compound  case  functional  remark  result
S substituting for Mo at the coincidence interface of tetragonal MoSi2(110) with Si-terminated 3C-SiC(111)  most stable site, one solute atom per 0.71 nm², matched at 4:9 surface cells, rotated by 0.1°, SiC strained by -2% and -2.3%  r2SCAN meta-GGA  an idealized interface, with no sites tried inside the SiC  nearest Si neighbor distance of the S solute 2.17 Å; nearest C neighbor distance of the S solute 2.90 Å; Bader partial charge of the S impurity atom -1.57 e; volume of the Voronoi polyhedron around the S solute 15.6 Å3
S substituting for Co at the coincidence interface of CoAl(110) with Si-terminated 3C-SiC(111)  most stable site, one solute atom per 0.90 nm², matched at 8:11 surface cells, rotated by 12.4°, SiC strained by 3.1% and -3.3%  r2SCAN meta-GGA  an idealized interface, with no sites tried inside the SiC; the host has moments that may be an artifact; the interface was relaxed in a higher electronic state  nearest Si neighbor distance of the S solute 2.11 Å; nearest Al neighbor distance of the S solute 2.21 Å; nearest Co neighbor distance of the S solute 2.24 Å; nearest C neighbor distance of the S solute 2.88 Å; Bader partial charge of the S impurity atom -1.70 e; m_Hirshfeld of the S solute 0.00 μ_B
S substituting for Si at the Σ5 (310)[001] symmetric tilt grain boundary in fluorite NiSi₂  most stable site, one solute atom per 0.92 nm²  r2SCAN meta-GGA  -  nearest Si neighbor distance of the S solute 2.17 Å; nearest Ni neighbor distance of the S solute 2.21 Å; Bader partial charge of the S impurity atom -1.32 e; volume of the Voronoi polyhedron around the S solute 17.2 Å3